| formula | symmetry | case | functional | workfunction [eV] | measured |
|---|---|---|---|---|---|
| (001) GaZrSe surface | #139 | - | r²SCAN+rVV10 | 5.2 | - |
| Sc2Hf9N12 | R-3m | (0001) surface | DFT-r2SCAN | 6.7 | - |
| (211) RhSn surface | #221 | - | r²SCAN+rVV10 | 4.7 | - |
| AlB2-type NbB2 | P6/mmm | (10-11) surface | DFT-r2SCAN | 4.4 | NbB2 (P6/mmm): work function 3.65 eV (probably effective work function, type uncertain, thermionic emission) |
| CsPt2Au | R-3m | (0001) surface | DFT-r2SCAN | 1.2 | - |
| (010) HoSbTe surface | #63 | - | DFT-PBE | 5.3 | - |
| (10-11) AcSi2 surface | #191 | - | DFT-PBE | 3.6 | - |
| (118) CuZnS2 surface | #115 | - | DFT-r2SCAN | 5.9 | - |
| NaLaPd2 | Fm-3m | (110) surface | DFT-r2SCAN | 2.8 | - |
| (110) Nb4BeAs surface | #124 | - | DFT-r2SCAN | 3.7 | - |
| (110) BaAl4 surface | #139 | - | DFT-r2SCAN | 3.5 | - |
| (001) C11b Zr2Pd surface | - | - | r²SCAN+rVV10 | 4.4 | - |
| (110) Nb3P4S3 surface | #229 | - | DFT-r2SCAN | 5.0 | - |
| L12 PtAu3 | Pm-3m | (111) surface | r²SCAN+rVV10 | 5.4 | - |
| IrPtSi3 | Pnma | (301) surface | DFT-r2SCAN | 4.7 | - |
| Ba4Pd11Cd2 | C2/m | (001) surface | DFT-r2SCAN | 1.8 | - |
| LaCo2B2 | I4/mmm | (001) surface, no spin | DFT-r2SCAN | 1.9 | - |
| ScPt2Al | Fm-3m | (110) surface | DFT-r2SCAN | 4.1 | - |
| (101) RuIr surface | #51 | - | DFT-r2SCAN | 4.7 | - |
| (001) CsRh2As2 surface | #139 | - | r²SCAN+rVV10 | 1.6 | - |
| (10-10) Mg3Au surface | #194 | - | DFT-r2SCAN | 3.3 | - |
| (0001) KTh4As5 surface | #166 | - | DFT-r2SCAN | 1.0 | - |
| (001) Na2Lu8Au9 surface | #139 | - | r²SCAN+rVV10 | 2.7 | - |
| (110) AcPt2Pb2 surface | #11 | - | DFT-r2SCAN | 3.5 | - |